Calculated properties

1. ordered LaSe1.5S0.5 (space group #44): r2SCAN (remark: doubtful) electron effective mass m* 0.70 m0
2. ordered In0.2Al0.8P (space group #44): PBEsol (remark: doubtful) electron effective mass m* 0.34 m0
3. sodium lead iridium hydride NaPbIrH6 (space group #156): rSCAN electron effective mass m* 0.65 m0
4. ordered Mg0.8Zn0.2S0.8Te0.2 (space group #44): PBEsol electron effective mass m* 0.23 m0
5. sodium indium iodide Na2InI3 (space group #71): r2SCAN (remark: doubtful) electron effective mass m* 0.45 m0
6. ordered AlP0.625Sb0.375 (space group #6): r2SCAN electron effective mass m* 0.32 m0
7. TiSi4C5 (space group P3m1): SCAN+rVV10 electron effective mass m* 1.03 m0
8. zinc indium fluoride ZnInF5 (space group #15): PBEsol electron effective mass m* 0.43 m0
9. Mg3BeS2Se2 (space group #160): MN15-L electron effective mass m* 0.43 m0
10. calcium zinc selenide Ca2Zn3Se5 (space group #160): PBEsol electron effective mass m* 0.14 m0
11. YNbO4 (space group Cmc21): r2SCAN+rVV10 electron effective mass m* 1.47 m0
12. thallium indium sulfide TlInS2 (space group #160): LDA electron effective mass m* 0.24 m0
13. Pb4HgS2Se3 (space group #160): optB88-vdW electron effective mass m* 0.11 m0
14. Ag2ZnSiS2Se2 (space group #5): PBEsol electron effective mass m* 0.14 m0
15. AcScTeO6 (space group P312): PBEsol electron effective mass m* 0.52 m0
16. Ba2AuN (space group R3m): WC electron effective mass m* 0.22 m0
17. CsKTeBr4I2 (space group #119): LDA electron effective mass m* 0.34 m0
18. NaZnAsO4 (space group #82): LDA (remark: doubtful: it relaxed to a cell whose proportions differ from the given one's by over 8%) electron effective mass m* 0.41 m0
19. MgCd2STe2 (space group I-4m2): LDA electron effective mass m* 0.12 m0
20. SrTlClBr2 (space group P21/m): PBEsol electron effective mass m* 0.72 m0
21. CaPb2Br5Cl (space group #8): TASK electron effective mass m* 0.72 m0
22. calcium vanadium oxide Ca2VO3 (space group #71): r2SCAN+D3(BJ) (remark: doubtful) electron effective mass m* 1.51 m0
23. Hf3Si5C8 (space group P3m1): PBEsol electron effective mass m* 0.62 m0
24. NaMgSb (space group F-43m): MN15-L electron effective mass m* 0.33 m0
25. CdIn4P4Se (space group R3m): PBEsol electron effective mass m* 0.04 m0
26. CsRbGeBrCl3 (space group #44): r2SCAN electron effective mass m* 0.18 m0
27. Pb2Cd3STe4 (space group R3m): r2SCAN electron effective mass m* 0.21 m0
28. YGaCO (space group #166): SG4 electron effective mass m* 0.53 m0
29. PbZn3TeSe3 (space group Pm): BEEF-vdW electron effective mass m* 0.30 m0
30. cesium copper gold iodide Cs2CuAuI6 (space group #139): r2SCAN (remark: doubtful: two programs disagree under PBEsol) electron effective mass m* 0.45 m0
31. magnesium zinc sulfide Mg2Zn5S7 (space group #160): SOGGA electron effective mass m* 0.19 m0
32. La3LuS6 (space group P3m1): r2SCAN electron effective mass m* 0.81 m0